{"formula": "ReBe2", "sg": "P63/mmc", "xc": "r2SCAN", "volume per atom [Å³/atom]": 10}
{"formula": "rhombohedral Ba2PI", "sg": "#166", "xc": "HSEsol", "volume per atom [Å³/atom]": 39}